Relaxed structures from a DFT study of N on O's site near the interface of amorphous HfO2 on amorphous InGaZn4O7

They can include metastable forms and reference structures, such as a clean host or a free molecule. Learned potentials proposed many of the starting structures, and made any amorphous part.

A periodic cell (Ga11Hf40In11NO156Zn44, charge +4, net moment 1 μB), relaxed in HSE06:
263
Lattice="11 0 0 0 11 0 0 0 26.5684" pbc="T T T"
O 3.34 6.501 0.3
O 0.39 7.071 0.471
O 6.663 8.881 0.834
In 1.783 2.434 0.929
O 9.769 9.418 0.994
Zn 0.071 10.908 0.978
Zn 7.486 7.124 1.12
O 6.272 5.622 1.225
O 1.917 10.037 1.156
Zn 6.162 1.792 1.352
Zn 2.905 8.331 1.386
O 1.657 4.406 1.528
In 7.964 10.362 1.648
O 5.32 10.96 1.666
Zn 4.515 5.975 1.893
O 10.986 1.589 2.032
Zn 3.439 0.015 2.208
Zn 10.315 7.853 2.247
O 5.425 3.248 2.329
O 7.924 1.295 2.408
O 2.75 1.762 2.595
O 8.986 4.052 2.639
Zn 7.002 4.333 2.566
Zn 5.563 9.028 2.625
O 8.574 7.16 2.719
O 4.167 7.762 2.744
Ga 9.395 2.294 2.78
Zn 1.556 5.103 3.296
O 3.581 5.367 3.538
O 0.199 6.453 3.616
O 7.103 9.787 3.581
In 3.889 3.198 3.693
Zn 1.066 1.815 3.782
O 10.343 9.098 3.966
O 4.059 10.428 4.016
In 9.099 5.624 4.093
Zn 5.864 0.177 4.326
O 10.068 1.812 4.513
O 1.861 3.484 4.451
O 7.133 4.802 4.502
O 2.228 8.291 4.538
Ga 3.617 6.95 4.599
Zn 8.339 8.69 4.602
Ga 0.465 7.854 4.806
Zn 10.238 10.881 4.761
O 5.137 2.012 4.943
O 1.345 0.224 5.121
Ga 2.787 9.941 5.191
Zn 6.507 3.283 5.445
O 5.127 7.364 5.552
O 8.341 7.08 5.651
O 10.123 4.878 5.824
Zn 1.115 4.572 5.933
Zn 6.557 6.074 5.957
Zn 9.638 2.98 6.102
O 2.461 6.026 6.137
O 8.934 10.292 6.094
O 6.069 10.775 6.32
O 0.138 7.816 6.599
Ga 1.236 1.245 6.692
Zn 4.725 1.234 6.692
O 7.843 2.325 6.701
Zn 5.422 8.915 6.672
O 5.463 4.46 6.787
Ga 7.726 0.416 6.946
O 0.51 2.892 6.929
O 3.318 9.37 6.893
Zn 3.776 5.179 7.342
In 9.519 6.44 7.315
O 2.917 0.999 7.405
Zn 10.229 9.461 7.391
Zn 2.029 7.576 7.53
O 0.137 0.201 7.741
O 7.734 5.388 7.963
O 6.385 8.235 8.285
O 5.311 1.941 8.406
In 6.647 3.561 8.356
Ga 2.673 10.334 8.48
Zn 0.685 3.77 8.736
O 2.671 4.003 8.701
O 3.521 6.769 8.711
O 7.765 0.178 8.752
O 10.727 5.463 8.761
O 9.399 8.287 8.754
O 1.467 8.967 8.869
Zn 3.359 2.228 9.145
Zn 4.646 8.235 9.305
Ga 0.257 0.809 9.491
In 6.785 6.358 9.508
O 4.199 10.097 9.603
Zn 5.644 0.547 9.71
O 2.063 0.641 9.845
In 7.689 9.279 9.756
O 10.801 2.5 9.897
O 5.393 4.802 9.926
In 3.331 5.346 10.244
In 10.905 8.822 10.291
Zn 8.238 1.25 10.422
O 7.39 3.024 10.359
O 10.141 10.758 10.447
Ga 10.246 5.792 10.471
O 6.049 7.871 10.762
O 4.21 1.815 10.914
O 8.392 6.019 10.877
O 6.848 10.864 11.09
Zn 5.575 3.227 11.245
O 0.407 7.03 11.166
O 8.829 8.792 11.515
In 3.315 10.788 11.498
Zn 8.373 4.168 11.633
Zn 10.8 2.562 11.849
O 2.414 4.257 11.772
O 10.386 4.479 11.79
O 3.597 6.798 11.901
O 1.55 9.687 11.969
Zn 1.955 7.807 12.231
O 9.075 1.533 12.271
Ga 5.088 7.817 12.336
Zn 9.305 10.527 12.262
Zn 2.801 2.469 12.384
Zn 8.128 7.289 12.499
O 4.554 9.53 12.719
Zn 6.236 10.639 12.913
O 5.081 3.836 13.024
O 0.978 1.736 13.19
Zn 3.46 5.074 13.183
Zn 0.178 5.613 13.18
O 3.66 0.9 13.385
O 6.296 7.009 13.463
O 8.079 4.025 13.56
Zn 0.934 10.727 13.553
O 6.509 1.462 13.741
Ga 8.203 2.188 13.798
O 9.423 6.624 13.84
O 1.171 7.177 13.892
Zn 6.309 4.943 14.022
O 10.029 10.013 14.018
Zn 10.495 8.154 14.413
O 6.962 9.566 14.376
Hf 4.808 2.152 14.591
O 2.952 3.169 14.633
O 10.887 4.276 14.729
Zn 3.825 10.236 14.799
O 3.206 5.828 14.861
Hf 1.05 2.705 15.08
O 1.87 9.936 15.084
O 9.162 1.46 15.181
Hf 9.133 5.223 15.327
O 4.185 8.348 15.396
O 7.176 5.88 15.531
Hf 6.379 7.831 15.541
Hf 8.497 10.329 15.458
Hf 2.302 7.573 15.625
O 5.288 3.802 15.785
O 4.626 0.718 16.029
O 8.115 3.751 16.237
O 8.294 8.305 16.154
O 0.307 8.109 16.253
O 0.602 1.256 16.353
Hf 3.419 4.61 16.462
O 7.362 0.561 16.627
O 1.842 3.408 16.872
Hf 0.878 10.271 16.904
O 5.459 6.567 17.016
O 9.787 10.062 16.979
O 9.48 5.994 17.122
O 5.837 9.196 17.126
Hf 8.703 2.088 17.18
O 2.772 6.379 17.196
Hf 6.532 4.769 17.324
O 2.441 8.944 17.497
Hf 5.688 0.086 17.68
Hf 9.815 7.957 17.651
Hf 4.308 7.968 17.944
O 10.206 3.462 18.074
O 4.664 4.338 18.187
Hf 0.862 2.199 18.387
O 7.234 2.888 18.352
O 1.7 0.304 18.475
O 9.975 1.082 18.489
O 0.08 9.287 18.835
O 7.525 5.753 18.911
O 0.03 6.468 19.024
O 4.216 9.986 19.007
O 7.259 0.191 19.138
O 5.004 1.601 19.191
Hf 9.465 5.029 19.173
O 8.506 8.591 19.205
O 2.123 3.803 19.332
O 2.979 7.339 19.503
Hf 9.152 10.579 19.511
O 5.539 7.696 19.6
Hf 1.92 9.315 19.61
Hf 4.114 3.459 19.908
Hf 1.546 5.616 20.003
Hf 7.088 2.074 20.265
Hf 7.375 7.303 20.388
O 0.655 1.917 20.499
Hf 4.373 0.176 20.604
O 8.514 3.624 20.567
O 10.849 4.494 20.712
O 8.799 1.126 20.911
O 9.083 6.364 20.945
O 5.839 3.635 20.965
O 2.434 10.727 21.002
O 3.455 5.166 21.086
Hf 4.259 7.483 21.203
O 3.531 2.027 21.295
Hf 10.041 2.639 21.444
O 2.296 8.283 21.459
N 0.015 9.397 21.496
O 9.834 9.982 21.473
O 6.069 0.702 21.56
O 6.035 6.356 21.746
O 4.799 9.426 21.737
Hf 1.848 1.276 22.073
O 1.179 5.944 22.109
O 7.384 8.513 22.317
Hf 10.047 5.636 22.513
Hf 6.311 4.547 22.735
O 0.407 9.505 22.785
O 10.955 1.257 22.944
Hf 6.317 10.221 22.915
Hf 2.838 4.844 23.038
O 1.739 3.172 23.116
O 3.729 6.901 23.112
O 10.125 3.748 23.198
Hf 1.554 7.731 23.174
O 7.254 2.937 23.25
O 8.139 5.705 23.402
O 7.956 0.249 23.514
O 4.533 3.89 23.588
Hf 9.812 10.725 23.829
O 2.635 0.712 23.935
O 10.682 7.062 23.972
Hf 7.405 7.466 24.136
O 5.52 0.522 24.399
O 2.565 8.729 24.539
Hf 0.316 2.621 24.639
O 2.214 5.991 24.617
O 5.804 8.814 24.566
O 8.762 9.005 24.579
Hf 4.037 2.122 24.827
O 5.834 6.153 24.844
Hf 7.535 1.881 24.93
O 9.598 1.47 25.013
Hf 4.132 7.392 25.112
O 0.186 9.847 25.251
Hf 2.248 10.449 25.601
O 2.492 3.276 25.654
O 10.969 4.31 25.719
Zn 9.153 4.964 25.711
Hf 10.154 8.168 25.77
O 5.598 2.683 25.944
O 7.936 3.609 25.947
O 8.554 6.825 25.951
O 0.967 1.138 26.091
Zn 6.218 4.572 26.146
Hf 5.523 10.359 26.213
O 3.754 0.676 26.282
O 3.98 9.041 26.423
O 7.256 0.454 26.463
Hf 1.5 5.498 26.459

A periodic cell (Ga11Hf40In11NO156Zn44, charge +3, net moment 2 μB), relaxed in HSE06:
263
Lattice="11 0 0 0 11 0 0 0 26.5684" pbc="T T T"
O 3.364 6.515 0.217
O 0.398 6.934 0.584
O 6.649 8.8 0.693
In 1.731 2.409 0.884
Zn 2.918 8.355 1.048
Zn 7.504 7.07 1.071
O 9.724 9.166 1.143
O 1.959 10.061 1.052
Zn 0.067 10.632 1.223
O 6.277 5.563 1.335
Zn 6.121 1.732 1.399
O 1.48 4.384 1.504
In 7.941 10.284 1.511
O 5.368 10.888 1.534
Zn 4.514 6.091 1.924
O 10.986 1.46 1.959
Zn 3.473 0.003 2.076
Zn 10.307 7.521 2.182
O 7.935 1.218 2.29
O 2.725 1.736 2.545
O 5.43 3.167 2.455
O 4.091 7.878 2.505
Zn 5.551 9.02 2.486
Ga 9.391 2.197 2.74
O 8.943 3.952 2.677
Zn 6.96 4.287 2.678
O 8.511 7.03 2.776
Zn 1.53 5.069 3.254
O 3.54 5.387 3.55
O 7.08 9.724 3.51
In 3.844 3.146 3.714
O 0.153 6.358 3.704
Zn 1.074 1.728 3.75
O 10.312 9.037 3.992
O 4.022 10.436 3.951
In 9.079 5.506 4.158
Zn 5.832 0.062 4.348
O 1.831 3.436 4.433
Zn 8.309 8.475 4.352
O 10.066 1.743 4.475
O 7.117 4.725 4.604
O 2.227 8.184 4.6
Ga 3.509 6.782 4.817
Ga 0.429 7.822 4.819
Zn 10.179 10.807 4.762
O 5.083 1.949 4.986
O 1.342 0.165 5.1
Ga 2.797 9.877 5.141
Zn 6.436 3.213 5.501
O 5.088 7.284 5.582
O 8.324 7.027 5.659
Zn 1.074 4.494 5.926
O 10.089 4.792 5.883
Zn 6.542 6.02 6.035
Zn 9.611 2.887 6.106
O 2.444 5.915 6.247
O 8.946 10.307 6.157
O 6.042 10.727 6.337
O 0.131 7.755 6.625
Ga 1.226 1.179 6.67
Zn 4.693 1.185 6.727
O 7.81 2.278 6.741
Zn 5.391 8.857 6.687
O 0.496 2.823 6.937
O 5.389 4.393 6.862
O 3.322 9.366 6.875
Ga 7.702 0.371 6.956
In 9.483 6.411 7.336
O 2.893 0.99 7.424
Zn 10.207 9.413 7.393
Zn 3.737 5.102 7.536
Zn 1.963 7.507 7.616
O 0.173 0.124 7.748
O 7.667 5.361 7.972
O 6.35 8.194 8.296
In 6.592 3.518 8.408
O 5.248 1.894 8.48
Ga 2.66 10.313 8.469
Zn 0.629 3.74 8.743
O 7.679 0.127 8.771
O 10.7 5.448 8.772
O 3.466 6.742 8.822
O 9.402 8.245 8.774
O 2.606 4.001 8.871
O 1.478 8.936 8.897
Zn 3.32 2.204 9.198
Zn 4.621 8.22 9.347
Ga 0.247 0.77 9.482
In 6.736 6.312 9.543
Zn 5.727 0.391 9.586
O 4.195 10.104 9.588
In 7.697 9.21 9.778
O 2.053 0.617 9.851
O 10.732 2.448 9.866
O 5.316 4.788 9.993
In 10.931 8.8 10.335
O 7.322 3.009 10.399
In 3.259 5.365 10.428
O 10.119 10.731 10.436
Zn 8.179 1.236 10.464
Ga 10.238 5.789 10.492
O 6.049 7.851 10.765
O 8.379 6.006 10.875
O 4.018 1.983 11.054
O 6.838 10.85 11.117
O 0.454 6.989 11.186
Zn 5.52 3.244 11.343
O 8.856 8.755 11.502
In 3.318 10.849 11.514
Zn 8.366 4.153 11.628
Zn 10.72 2.505 11.822
O 10.355 4.427 11.751
O 1.563 9.658 11.922
O 2.21 4.479 12.034
O 3.664 6.753 12.063
Zn 9.271 10.51 12.244
O 9.014 1.512 12.302
Zn 2.043 7.83 12.275
Zn 2.692 2.555 12.411
Ga 5.141 7.823 12.379
Zn 8.198 7.271 12.529
O 4.578 9.531 12.594
Zn 6.168 10.72 12.945
O 0.942 1.655 13.101
O 5.073 3.94 13.133
Zn 0.487 5.454 13.062
O 3.753 0.79 13.458
Zn 3.423 5.075 13.51
O 6.39 7.037 13.469
Zn 0.929 10.675 13.505
O 8.075 4.03 13.554
O 6.452 1.551 13.768
O 9.499 6.599 13.818
Ga 8.172 2.196 13.857
O 1.346 7.112 13.923
O 10.062 9.943 13.934
Zn 6.357 5.035 13.995
Zn 10.632 8.08 14.334
O 2.892 3.08 14.367
O 6.926 9.613 14.376
O 10.905 4.227 14.629
Hf 4.752 2.205 14.675
Zn 3.884 10.219 14.716
Hf 1.041 2.66 14.994
O 1.934 9.899 15.014
O 4.252 8.305 15.131
O 9.161 1.453 15.202
Hf 9.161 5.167 15.236
O 3.108 5.705 15.299
Hf 8.535 10.34 15.395
O 7.173 5.881 15.559
Hf 6.382 7.864 15.568
Hf 2.441 7.572 15.706
O 5.104 3.758 16.02
O 4.607 0.755 16.114
O 8.305 8.328 16.103
O 8.123 3.71 16.249
O 0.476 8.091 16.177
O 0.628 1.223 16.279
O 7.348 0.52 16.593
O 1.885 3.296 16.749
O 9.948 10.032 16.742
Hf 0.949 10.291 16.78
Hf 3.39 4.609 16.989
O 9.635 5.985 16.959
O 5.434 6.642 17.069
O 5.782 9.19 17.201
Hf 8.625 2.043 17.308
Hf 6.613 4.817 17.372
O 2.692 8.937 17.447
Hf 9.944 7.969 17.501
Hf 5.674 0.155 17.707
O 2.814 6.412 17.792
O 10.252 3.454 18.083
Hf 4.448 7.953 18.228
Hf 0.902 2.216 18.337
O 1.862 0.367 18.364
O 10.059 1.031 18.439
O 4.87 4.488 18.445
O 7.316 3.09 18.481
O 0.3 9.283 18.624
O 7.696 5.942 18.759
O 0.06 6.578 18.889
O 8.637 8.746 18.884
O 7.384 0.555 19.037
O 2.333 3.953 19.017
Hf 9.564 5.12 19.063
O 4.335 10.077 19.097
O 5.003 1.69 19.233
Hf 2.086 9.573 19.401
Hf 9.086 10.659 19.612
Hf 1.704 5.869 19.823
O 5.623 7.508 19.845
Hf 4.155 3.489 20.017
O 3.006 7.766 20.081
Hf 7.629 7.693 20.273
O 0.83 1.988 20.465
Hf 7.208 2.293 20.474
O 8.682 3.829 20.576
O 0.061 4.662 20.594
Hf 4.433 0.329 20.711
O 9.153 6.588 20.834
O 8.958 1.272 20.927
O 5.865 3.877 21.106
O 3.27 5.062 21.089
O 7.943 9.612 21.085
O 2.491 10.614 21.076
N 10.67 9.972 21.175
O 0.33 8.931 21.263
O 3.47 2.037 21.361
Hf 10.226 2.786 21.358
O 6.183 0.801 21.53
Hf 4.616 7.659 21.637
O 1.167 6.541 21.825
O 4.903 9.63 21.785
Hf 1.82 1.097 22.255
Hf 10.243 5.841 22.294
O 6.716 7.8 22.264
Hf 6.719 10.136 22.6
O 7.435 2.742 22.817
O 10.887 1.458 22.933
Hf 6.578 4.451 23.016
Hf 3.181 4.658 23.036
O 4.794 6.087 22.965
O 10.27 3.986 23.062
Hf 1.302 8.161 23.148
O 3.288 8.126 23.187
O 1.904 3.086 23.291
O 8.197 5.842 23.319
O 8.097 0.273 23.536
O 0.929 10.212 23.457
O 4.771 3.65 23.773
O 2.987 0.655 23.862
O 10.719 7.049 23.892
Hf 9.958 10.938 24.121
Hf 7.51 7.533 24.343
O 5.628 0.743 24.398
O 9.063 8.987 24.375
O 6.2 9.097 24.414
O 2.513 5.875 24.46
Hf 0.228 2.838 24.561
Hf 7.411 1.827 24.783
Hf 4.103 7.211 24.917
Hf 4.021 2.091 24.999
O 7.506 3.965 25.035
O 9.519 1.767 25.059
Zn 9.09 5.057 25.233
O 5.957 6.448 25.223
O 1.458 8.399 25.18
Hf 2.082 10.466 25.405
O 10.917 4.489 25.634
O 1.175 1.405 25.702
Hf 10.432 8.201 25.797
O 3.884 9.05 25.821
O 10.887 10.258 25.8
O 2.739 3.539 25.915
O 8.704 6.874 25.968
Hf 5.544 10.364 25.999
O 5.699 2.603 26.173
O 7.375 0.337 26.282
O 3.707 0.58 26.3
Zn 6.1 4.551 26.282
Hf 1.62 5.438 26.397

A periodic cell (Ga11Hf40In11NO156Zn44, charge +3), relaxed in HSE06:
263
Lattice="11 0 0 0 11 0 0 0 26.5684" pbc="T T T"
O 3.36 6.518 0.199
O 0.387 6.924 0.579
O 6.656 8.79 0.689
In 1.748 2.432 0.88
Zn 2.901 8.361 1.024
O 1.942 10.068 1.023
Zn 7.502 7.059 1.074
O 9.74 9.181 1.119
Zn 0.05 10.687 1.122
O 6.273 5.555 1.337
Zn 6.139 1.722 1.411
O 1.494 4.403 1.495
In 7.945 10.273 1.513
O 5.38 10.88 1.537
O 10.986 1.481 1.936
Zn 4.506 6.096 1.912
Zn 3.473 0.003 2.051
Zn 10.315 7.542 2.184
O 7.946 1.208 2.293
O 2.726 1.733 2.542
O 5.436 3.152 2.468
O 4.079 7.886 2.475
Zn 5.546 9.018 2.482
Ga 9.396 2.2 2.732
O 8.939 3.952 2.672
Zn 6.955 4.285 2.681
O 8.519 7.035 2.771
Zn 1.535 5.074 3.249
O 7.078 9.716 3.51
O 3.545 5.388 3.551
Zn 1.075 1.719 3.738
In 3.843 3.141 3.715
O 0.154 6.356 3.704
O 4.018 10.432 3.94
O 10.31 9.027 3.992
In 9.082 5.505 4.152
Zn 5.826 0.056 4.345
O 1.828 3.434 4.424
Zn 8.307 8.47 4.353
O 10.073 1.738 4.466
O 7.121 4.721 4.606
O 2.23 8.175 4.607
Ga 3.506 6.769 4.831
Ga 0.431 7.817 4.822
Zn 10.181 10.801 4.753
O 5.079 1.943 4.992
O 1.343 0.16 5.099
Ga 2.8 9.872 5.136
Zn 6.434 3.208 5.498
O 5.088 7.278 5.585
O 8.324 7.022 5.66
Zn 1.072 4.485 5.92
O 10.089 4.787 5.88
Zn 6.543 6.015 6.034
Zn 9.611 2.881 6.098
O 8.953 10.309 6.159
O 2.442 5.904 6.254
O 6.044 10.722 6.336
O 0.131 7.75 6.629
Ga 1.227 1.172 6.669
Zn 4.692 1.177 6.731
O 7.81 2.273 6.74
Zn 5.39 8.854 6.687
O 0.494 2.816 6.935
O 5.392 4.389 6.864
O 3.324 9.369 6.875
Ga 7.703 0.366 6.957
In 9.484 6.404 7.334
O 2.892 0.99 7.43
Zn 10.206 9.408 7.395
Zn 3.738 5.091 7.542
Zn 1.956 7.496 7.624
O 0.184 0.113 7.754
O 7.671 5.354 7.975
O 6.35 8.19 8.297
In 6.596 3.51 8.405
O 5.25 1.889 8.484
Ga 2.657 10.309 8.471
Zn 0.628 3.736 8.74
O 7.678 0.122 8.773
O 10.705 5.448 8.773
O 3.464 6.737 8.823
O 9.403 8.242 8.779
O 2.605 3.995 8.875
O 1.483 8.926 8.906
Zn 3.319 2.197 9.2
Zn 4.619 8.217 9.344
Ga 0.247 0.765 9.485
In 6.734 6.306 9.541
Zn 5.724 0.384 9.588
O 4.192 10.1 9.592
In 7.697 9.205 9.781
O 2.052 0.611 9.858
O 10.732 2.444 9.863
O 5.313 4.786 9.994
In 10.932 8.796 10.341
O 7.322 3.006 10.399
In 3.255 5.364 10.429
O 10.12 10.727 10.441
Zn 8.174 1.231 10.47
Ga 10.233 5.786 10.491
O 6.048 7.845 10.764
O 8.375 6.004 10.878
O 4.018 1.977 11.058
O 6.833 10.844 11.121
O 0.446 6.984 11.201
Zn 5.52 3.242 11.341
O 8.854 8.753 11.51
In 3.316 10.843 11.521
Zn 8.362 4.149 11.631
O 10.35 4.425 11.75
Zn 10.717 2.504 11.818
O 1.558 9.657 11.932
O 2.204 4.483 12.034
O 3.655 6.753 12.07
Zn 9.27 10.509 12.249
O 9.013 1.509 12.305
Zn 2.038 7.831 12.293
Zn 2.692 2.561 12.402
Ga 5.137 7.819 12.373
Zn 8.196 7.267 12.531
O 4.571 9.522 12.603
Zn 6.154 10.721 12.949
O 0.946 1.659 13.093
O 5.075 3.943 13.13
Zn 0.468 5.472 13.061
O 3.761 0.782 13.47
Zn 3.422 5.074 13.508
O 6.381 7.041 13.476
Zn 0.925 10.682 13.51
O 8.076 4.026 13.558
O 6.452 1.553 13.764
O 9.496 6.593 13.822
Ga 8.174 2.192 13.865
O 1.326 7.13 13.946
O 10.057 9.946 13.947
Zn 6.355 5.033 13.996
O 2.902 3.083 14.355
Zn 10.61 8.084 14.357
O 6.92 9.616 14.381
O 10.908 4.237 14.626
Hf 4.756 2.204 14.678
Zn 3.872 10.231 14.748
Hf 1.051 2.674 14.98
O 1.916 9.918 15.03
O 9.168 1.446 15.203
Hf 9.157 5.153 15.239
O 4.234 8.319 15.178
O 3.103 5.714 15.293
Hf 8.528 10.347 15.395
O 7.175 5.878 15.557
Hf 6.383 7.865 15.568
Hf 2.422 7.576 15.722
O 5.107 3.767 16.02
O 4.609 0.765 16.128
O 8.31 8.322 16.091
O 0.631 1.234 16.249
O 0.46 8.128 16.218
O 8.126 3.697 16.257
O 7.332 0.543 16.56
O 1.896 3.307 16.737
O 9.918 10.046 16.779
Hf 0.919 10.323 16.781
Hf 3.396 4.624 16.986
O 9.623 5.992 16.959
O 5.446 6.652 17.071
O 5.795 9.203 17.202
Hf 8.62 2.024 17.337
Hf 6.62 4.819 17.37
Hf 9.913 7.969 17.511
O 2.644 8.959 17.459
Hf 5.699 0.172 17.71
O 2.818 6.445 17.761
O 10.264 3.473 18.092
Hf 4.447 7.974 18.212
O 1.878 0.392 18.334
Hf 0.918 2.243 18.333
O 10.109 1.052 18.429
O 4.878 4.502 18.443
O 7.331 3.118 18.496
O 7.698 5.958 18.764
O 0.209 9.398 18.773
O 0.058 6.607 18.873
O 8.599 8.749 18.866
O 7.471 0.586 18.994
O 2.352 3.989 19.002
Hf 9.567 5.127 19.067
O 4.341 10.09 19.084
O 5.026 1.694 19.232
Hf 2.085 9.607 19.376
Hf 9.201 10.627 19.604
Hf 1.7 5.905 19.82
O 5.6 7.503 19.828
Hf 4.171 3.506 20.015
O 2.984 7.787 20.067
Hf 7.616 7.676 20.25
O 0.87 2.005 20.442
Hf 7.239 2.276 20.47
O 8.699 3.848 20.586
O 0.078 4.684 20.587
Hf 4.439 0.329 20.701
O 9.158 6.609 20.828
O 8.998 1.289 20.895
O 5.874 3.877 21.101
O 3.255 5.075 21.105
O 7.985 9.599 21.079
O 2.459 10.618 21.06
Hf 10.262 2.794 21.336
O 3.5 2.045 21.357
O 6.204 0.765 21.492
O 10.988 9.028 21.509
Hf 4.602 7.641 21.629
N 10.23 9.983 21.618
O 1.112 6.637 21.763
O 4.885 9.621 21.768
O 6.705 7.806 22.235
Hf 1.874 1.119 22.286
Hf 10.238 5.843 22.292
Hf 6.711 10.097 22.581
O 7.446 2.713 22.797
O 10.927 1.439 22.881
O 10.287 3.979 23.049
Hf 6.604 4.424 23.007
O 4.817 6.077 22.963
Hf 3.216 4.63 23.05
O 3.288 8.104 23.175
Hf 1.298 8.154 23.176
O 1.907 3.089 23.295
O 8.199 5.838 23.298
O 8.068 0.237 23.516
O 1.054 10.215 23.452
O 4.806 3.631 23.779
O 3.038 0.688 23.874
O 10.744 6.993 23.924
Hf 9.957 10.848 23.951
Hf 7.506 7.505 24.337
O 9.064 8.928 24.327
O 5.644 0.73 24.41
O 2.519 5.866 24.438
O 6.193 9.068 24.405
Hf 0.2 2.795 24.551
Hf 7.439 1.793 24.776
Hf 4.113 7.206 24.91
O 9.53 1.716 24.978
Hf 4.061 2.098 25.043
O 7.537 3.948 25.02
Zn 9.114 5.047 25.248
O 5.959 6.425 25.231
O 1.457 8.388 25.198
Hf 2.093 10.472 25.391
O 10.927 4.441 25.644
O 1.198 1.413 25.716
O 10.87 10.259 25.706
Hf 10.426 8.202 25.8
O 3.886 9.05 25.803
O 2.801 3.553 25.934
O 8.699 6.861 25.967
Hf 5.557 10.351 25.999
O 5.744 2.595 26.19
O 7.388 0.32 26.284
O 3.727 0.571 26.316
Zn 6.13 4.548 26.272
Hf 1.618 5.443 26.38
